C10H6Cl2AgI4N2 (space group P-1, #2), on the lattice of C10H6Cl2CuI4N2 by r²SCAN+D3(BJ)-ATM → density of states within about 0.4 eV of the Fermi level 0.113 states/eV per atom
In2BiS4 (space group Imma), +1.5% uniaxial strain along [010] by DFT (r2SCAN) (remark: doubtful: the average over energy may be far from the value at the Fermi level itself, and can even change the other way) → density of states within about 0.4 eV of the Fermi level 0.254 states/eV per atom
PtNb2S6 (space group P-1), P-1 order by r²SCAN+D3(BJ) → density of states within about 0.4 eV of the Fermi level 0.363 states/eV per atom
Sn2AuCuCa (space group P2/c, #13) by r²SCAN+D3(BJ) → density of states within about 0.4 eV of the Fermi level 0.367 states/eV per atom
Si3C2Ge (space group C222, #21), at 6 GPa by DFT (PBEsol) → density of states within about 0.4 eV of the Fermi level 0.124 states/eV per atom
Y2SbTe (space group R-3m, #166) by OFR2 → density of states within about 0.4 eV of the Fermi level 0.414 states/eV per atom
Ga4Sb4P5As3 (space group Pmm2), on the lattice of Ga4Al4P5As3 by DFT (PBEsol) → density of states within about 0.4 eV of the Fermi level 0.425 states/eV per atom
As4PbS8 (space group F-43m), at 4.5 GPa by PBEsol+D3 → density of states within about 0.4 eV of the Fermi level 0.310 states/eV per atom